1. Ge_2Si≡Ge• centre near the interface of SiO₂ on relaxed Si₀.₂₅Ge₀.₇₅(001), 0.5 Å into the Si0.25Ge0.75 from interface 2, total charge 0, reaction: Ge• + HF → Ge-F + H: LC-ωPBE (remark: one path at one site in one model; a route with other bond changes is lower; not checked against measurements) relative energy of the transition state (zero: separated neutral dangling bond and HF gas molecule) 2.01 eV